Calculated properties

crystal & case & theory & remark & result \\
\hline
Al(CH$_{3}$)$_{2}$Cl adsorbed on a RuAl(100) slab, Al-terminated and precovered with 3.1 Cp per nm² & supercell area of 1.61 nm² & RPBE//rev-vdW-DF2 & the same calculation in rev-vdW-DF2 missed its lab check on clean surfaces & E$_{ad}$ (negative = bound) -0.11 eV \\
Si$_{2}$H$_{6}$ adsorbate on the Si termination of Mo$_{3}$Si(110) with an existing CO adlayer (3.0 CO nm⁻²) & supercell area of 1.35 nm² & optB88-vdW//rev-vdW-DF2 & the same calculation in rev-vdW-DF2 missed its lab check on clean surfaces; an adsorbate has partly split & E$_{ad}$ (negative = bound) -1.55 eV; ΔΔE_ads vs. clean surface (positive = weaker binding) -0.02 eV \\
Zr(NEtMe)4 adsorbed on hydroxylated bixbyite Y2O3(111), with 3.1 bridging OH per nm² & 0.52 intact molecules per nm² & RPBE-D3//r2SCAN+rVV10 & not checked against measurements & energy of adsorption, negative when adsorption is favorable -1.77 eV \\
W(CO)$_{6}$ adsorbed on α-cristobalite SiO$_{2}$(101) with 4.9 Si-CH$_{3}$ per nm² & 0.61 intact molecules per nm² & ωB97M-V//r2SCAN+rVV10 & not checked against measurements & energy of adsorption, negative when adsorption is favorable -0.44 eV \\
Ni(CH2CHCH2)2 adsorbed on Al/Ni-terminated NiAl(110) precovered with 5.3 C2H5 per nm² & 0.94 nm² cell & optB88-vdW//rev-vdW-DF2 & the same calculation in rev-vdW-DF2 missed its lab check on clean surfaces; the layer has a lower arrangement that the search missed & E$_{ad}$ (negative = bound) -0.56 eV \\
SiH2Cl2 adsorbed on Ge(100)-(2×1), with one SH and one H on each dimer, and every SH on the same side of the row & coverage 0.78 per nm², intact & HSE06-D3//r2SCAN+rVV10 & not checked against measurements & energy of adsorption, negative when adsorption is favorable -0.51 eV \\
H$_{2}$O$_{2}$/bixbyite-In$_{2}$O$_{3}$(111) (clean surface) & 0.56 intact molecules per nm² & HSE06-D3//r2SCAN+rVV10 & at best metastable, as a reacted form is lower in r2SCAN+rVV10 & energy of adsorption, negative when adsorption is favorable -1.13 eV \\
Ru(EtCp)2 adsorbed on GaN(0001), with NH2 on three in four of the top Ga atoms and NH3 on the rest & 0.95 intact molecules per nm² & ωB97M-V//r2SCAN+rVV10 & not checked against measurements; the slab has an unscreened polarization field & energy of adsorption, negative when adsorption is favorable -0.85 eV \\
HCN adsorbed on Si-terminated tetragonal WSi2(112) precovered with 12.1 N per nm² & 1.24 nm² cell & optB88-vdW//rev-vdW-DF2 & the same calculation in rev-vdW-DF2 missed its lab check on clean surfaces; the surface itself rearranges; the layer rearranges into a lower form than its reference; the layer has a lower arrangement that the search missed; may include a further rebuilding of the surface & E$_{ad}$ (negative = bound) -2.13 eV \\
NH$_{3}$ on the Ir(111) surface at a hexafluoroacetylacetonate precoverage of 1.9 nm⁻² & 1.61 nm² cell, hfac: hexafluoroacetylacetonate & RPBE//rev-vdW-DF2 & the same calculation in rev-vdW-DF2 missed its lab check on clean surfaces & E$_{ad}$ (negative = bound) -0.75 eV \\
NF$_{3}$ on hydroxylated wurtzite-phase ZnO(0001) carrying 5.6 μ-OH groups per nm² & 0.92 intact molecules per nm² & r2SCAN+rVV10 & not checked against measurements; the slab has an unscreened polarization field; at best metastable, as a reacted form is lower in r2SCAN+rVV10 & energy of adsorption, negative when adsorption is favorable -0.33 eV \\
CH3 adsorbed on Ru(0001) precovered with 5.9 O per nm² & 1.02 nm² cell & RPBE//rev-vdW-DF2 & the same calculation in rev-vdW-DF2 missed its lab check on clean surfaces & E$_{ad}$ (negative = bound) -1.44 eV; ΔΔE_ads vs. clean surface (positive = weaker binding) 0.35 eV \\
CH$_{3}$CHCH$_{2}$/Si-covered δ-Ni$_{2}$Si(100) (b < a < c, Ni-terminated, 13.4 Si/nm²) & supercell area of 1.05 nm² & RPBE//rev-vdW-DF2 & the same calculation in rev-vdW-DF2 missed its lab check on clean surfaces; the surface itself rearranges & E$_{ad}$ (negative = bound) -0.99 eV; ΔΔE_ads vs. clean surface (positive = weaker binding) -0.37 eV \\
PtF6 adsorbed on Si-terminated PtSi(011) (axes b < a < c) precovered with 3.8 CH3 per nm² & supercell area of 1.58 nm² & rev-vdW-DF2 & this method missed its lab check on clean surfaces; an adsorbed state may be short-lived; it may split as it lands & E$_{ad}$ (negative = bound) -6.85 eV \\
SiH(NMe2)3 adsorbed on Si0.5Ge0.5(100)-(2×1), with one Cl on each dimer atom & 0.82 intact molecules per nm² & r2SCAN+rVV10 & not checked against measurements; the gap nearly closes, so it's sensitive to the cell and method; one random arrangement of the alloy & energy of adsorption, negative when adsorption is favorable -0.51 eV \\
N(CH3)3 adsorbed on Al-terminated Ni2Al3(10-11) & - & r2SCAN+rVV10//rev-vdW-DF2 & the same calculation in rev-vdW-DF2 missed its lab check & E$_{ad}$ (negative = bound) -1.20 eV; ΔE$_{f}$ (vs. CH$_{4}$(g), NH$_{3}$(g), H$_{2}$(g)) 1.76 eV \\
atomic N adsorbed on bare ZrN(100) & coverage 0.73 per nm² & vdW-DF2 & the same calculation in r2SCAN+rVV10 missed its lab check & energy of adsorption, negative when adsorption is favorable -5.03 eV; E(adsorbate/surface) − E(surface) − ½E(N$_{2}$) 0.09 eV \\
OH adsorbed on Cu(100) with 0.5 ML Cl in fourfold hollow sites, c(2×2) & 0.99 intact molecules per nm² & rev-vdW-DF2 & not checked against measurements & energy of adsorption, negative when adsorption is favorable -2.44 eV \\
adsorbed TaBr$_{5}$ on Si-terminated TaSi$_{2}$(10$\bar{1}$2) carrying 17.7 pre-adsorbed Ta per nm² & supercell area of 1.53 nm² & r2SCAN+rVV10//rev-vdW-DF2 & the same calculation in rev-vdW-DF2 missed its lab check on clean surfaces; the surface itself rearranges; an adsorbed state may be short-lived; it may split as it lands; the layer has a lower arrangement that the search missed & E$_{ad}$ (negative = bound) -7.21 eV \\
AlI* on Al/Co-terminated CoAl(110) precovered with 5.5 P*/nm² & supercell area of 0.91 nm² & r2SCAN+rVV10//rev-vdW-DF2 & the same calculation in rev-vdW-DF2 missed its lab check on clean surfaces; the energy of spin polarization is rev-vdW-DF2's; the program warned about an electronic state; the slab's lower magnetic state isn't used & E$_{ad}$ (negative = bound) -3.46 eV; ΔΔE_ads vs. clean surface (positive = weaker binding) 0.15 eV \\
MoF5 adsorbed on Mo(110) precovered with 3.6 C2H5 per nm² & 1.12 nm² cell & optB88-vdW//rev-vdW-DF2 & the same calculation in rev-vdW-DF2 missed its lab check on clean surfaces; it may split as it lands & E$_{ad}$ (negative = bound) -4.43 eV \\
HNMe2 adsorbed on hydroxylated monoclinic ZrO2(001), with 7.5 bridging OH per nm² & 0.93 intact molecules per nm² & HSE06-D3//r2SCAN+rVV10 & not checked against measurements & energy of adsorption, negative when adsorption is favorable -1.12 eV \\
pyridine adsorbed on bare amorphous Al2O3 & 0.90 intact molecules per nm² & ωB97M-V//r2SCAN+rVV10 & not checked against measurements; one small patch, and a learned potential made the glass; a bond of the surface opens & energy of adsorption, negative when adsorption is favorable -1.83 eV \\
HBr on AlN(0001) covered by F at three-quarters of a monolayer, counted per top Al atom & 1.00 intact molecules per nm² & HSE06-D3//r2SCAN+rVV10 & not checked against measurements; the slab has an unscreened polarization field; at best metastable, as a reacted form is lower in r2SCAN+rVV10; a bond of the surface opens & energy of adsorption, negative when adsorption is favorable -1.22 eV \\